Simulation summary

Task: estimate the r2SCAN result for tetragonal Au4PtMg5 [P4/mmm].
Answer: imaginary part of the interband dielectric function at 0.5 eV 60, imaginary part of the interband dielectric function at 0.75 eV 41, imaginary part of the interband dielectric function at 1 eV 31, imaginary part of the interband dielectric function at 1.25 eV 23, imaginary part of the interband dielectric function at 1.5 eV 26 and imaginary part of the interband dielectric function at 2 eV 11

Q: What does r2SCAN give for Co2Ni5Ir [Immm]?
A: The imaginary part of the interband dielectric function at 3 eV is 15 and the imaginary part of the interband dielectric function at 5 eV is 5.0.

Q: What does r2SCAN give for monoclinic Co2Sc2Si2C [C2/m]?
A: The imaginary part of the interband dielectric function at 0.5 eV is 56, the imaginary part of the interband dielectric function at 0.75 eV is 46, the imaginary part of the interband dielectric function at 1 eV is 32, the imaginary part of the interband dielectric function at 1.25 eV is 23, the imaginary part of the interband dielectric function at 1.5 eV is 17 and the imaginary part of the interband dielectric function at 2 eV is 15.

Task: estimate the r2SCAN result for tetragonal In7CuSr2 [P-4m2].
Answer: imaginary part of the interband dielectric function at 0.5 eV 41, imaginary part of the interband dielectric function at 0.75 eV 28, imaginary part of the interband dielectric function at 1 eV 27, imaginary part of the interband dielectric function at 1.25 eV 26, imaginary part of the interband dielectric function at 1.5 eV 31 and imaginary part of the interband dielectric function at 2 eV 25

Q: What does r2SCAN give for tetragonal AlHf4P [P4/mcc]?
A: The imaginary part of the interband dielectric function at 0.5 eV is 58, the imaginary part of the interband dielectric function at 0.75 eV is 36, the imaginary part of the interband dielectric function at 1 eV is 32, the imaginary part of the interband dielectric function at 1.25 eV is 28, the imaginary part of the interband dielectric function at 1.5 eV is 21 and the imaginary part of the interband dielectric function at 2 eV is 20.

Q: What does r2SCAN give for CrNiRh2 [I4/mmm]?
A: The imaginary part of the interband dielectric function at 3 eV is 18 and the imaginary part of the interband dielectric function at 5 eV is 6.3.

Task: estimate the r2SCAN result for BaAu2As2 [C2/m].
Answer: imaginary part of the interband dielectric function at 0.5 eV 22, imaginary part of the interband dielectric function at 0.75 eV 23, imaginary part of the interband dielectric function at 1 eV 24, imaginary part of the interband dielectric function at 1.25 eV 26, imaginary part of the interband dielectric function at 1.5 eV 22 and imaginary part of the interband dielectric function at 2 eV 16

Task: estimate the r2SCAN result for tetragonal BiNi2LaAs [P4/nmm].
Answer: imaginary part of the interband dielectric function at 0.5 eV 55, imaginary part of the interband dielectric function at 0.75 eV 48, imaginary part of the interband dielectric function at 1 eV 30, imaginary part of the interband dielectric function at 1.25 eV 18, imaginary part of the interband dielectric function at 1.5 eV 17 and imaginary part of the interband dielectric function at 2 eV 16